Calculated properties

According to DFT-r2SCAN, Fe2CrMn5Mo4 in C2/m has a calculated energy gap of 0.0 eV.
According to DFT (LDA), the (11-20) facet of Zn2Au2YMg in P-3m1 (film thickness 4.4 Å) has a calculated energy gap of 0.0 eV.